DFT results

We ran LDA on r2SCAN+rVV10 geometries on a shorted capacitor of polar (Pca21) Hf0.5Zr0.5O2 (001) between N-ended ZrN(111) electrodes (8 cation planes thick, ordered alloy, rock-salt ZrN strained to fit the film, abrupt single-domain model, polarization counted from cubic fluorite) (remark: not checked against measurements; the electrode is strained by up to 6.7%; an electrode reconstructed) and found that its out-of-plane E-field in the film (negative if depolarizing) is 2.7 MV/cm.
When a shorted capacitor of polar (Pca21) ZrO2 (001) between W(110) electrodes (8 cation planes thick, bcc W strained to fit the film, abrupt single-domain model, polarization counted from cubic fluorite, with 1 O added for each outermost cation at its top interface, polarized toward the top interface) is calculated with PBEsol on r2SCAN+rVV10 geometries (remark: not checked against measurements), the out-of-plane E-field in the film (negative if depolarizing) is -1.1 MV/cm.
We ran r2SCAN+rVV10 on a shorted capacitor of wurtzite AlN (0001) between Ru(0001) electrodes (8 cation planes thick, hcp Ru strained to fit the film, abrupt single-domain model, with 1 N added for each outermost cation at its top interface, polarized toward the top interface) (remark: not checked against measurements) and found that its out-of-plane E-field in the film (negative if depolarizing) is 0.5 MV/cm.
We ran RPBE on r2SCAN+rVV10 geometries on a tetragonal-phase (P4mm) BaTiO₃ (001) capacitor with a SrO-ended SrRuO₃(001) lower electrode and a SrO-ended SrMoO₃(001) upper electrode, shorted (17 cation planes thick, ending in TiO2, cubic perovskite SrRuO3 and cubic perovskite SrMoO3 strained to fit the film, abrupt single-domain model, polarized away from the top interface, reached by spontaneous reversal from the opposite polarity) (remark: not checked against measurements; sensitive to the k-mesh; sensitive to spin; a band edge is near the Fermi level in r2SCAN+rVV10, so carriers may spill into the film) and found that its out-of-plane E-field in the film (negative if depolarizing) is -0.7 MV/cm.
When a shorted capacitor of wurtzite Al0.67Sc0.33N (0001) on Pt(111) and under Zr-ended ZrN(111) (8 cation planes thick, ordered alloy with zigzag chains of the rarer cation, fcc Pt and rock-salt ZrN strained to fit the film, abrupt single-domain model, polarized toward the top interface) is calculated with TASK on r2SCAN+rVV10 geometries (remark: not checked against measurements), the out-of-plane E-field in the film (negative if depolarizing) is -8.5 MV/cm.
When a shorted capacitor of wurtzite Al0.67Sc0.33N (0001) between Ti-ended TiN(111) electrodes (8 cation planes thick, ordered alloy with zigzag chains of the rarer cation, rock-salt TiN strained to fit the film, single domain, with Al in place of the metal of the electrode's first plane at its top interface, polarized toward the top interface) is calculated with TASK on r2SCAN+rVV10 geometries (remark: not checked against measurements; the electrode is strained by up to 5.6%), the out-of-plane E-field in the film (negative if depolarizing) is 6.7 MV/cm.
We ran PBEsol on r2SCAN+rVV10 geometries on a shorted capacitor of polar (Pca21) Hf0.5Zr0.5O2 (001) between O-ended IrO2(100) electrodes (8 cation planes thick, ordered alloy, rutile IrO2 strained to fit the film, abrupt single-domain model, polarization counted from cubic fluorite, with 1 O removed for each outermost cation at its top interface, polarized away from the top interface) (remark: not checked against measurements; an electrode reconstructed) and found that its out-of-plane E-field in the film (negative if depolarizing) is -4.9 MV/cm.
We ran TASK on r2SCAN+rVV10 geometries on a shorted capacitor of wurtzite Al0.67Sc0.33N (0001) between Ru(0001) electrodes (8 cation planes thick, ordered alloy with zigzag chains of the rarer cation, hcp Ru strained to fit the film, abrupt single-domain model, with 1/3 N removed for each outermost cation at its top interface, polarized toward the top interface) (remark: not checked against measurements) and found that its out-of-plane E-field in the film (negative if depolarizing) is -3.6 MV/cm.